Compound & Symmetry & Case & Theory & Remark & 300 K emission peak width (FWHM) for capture of a CBM electron by the 0 charge state [eV] \\
\hline
ordered In$_{0.5}$Al$_{0.5}$P & P$\bar{4}$m2 & $\mathrm{Ge_{P}}$ & DD-RSH-CAM & this method missed its lab check on levels & 0.31 \\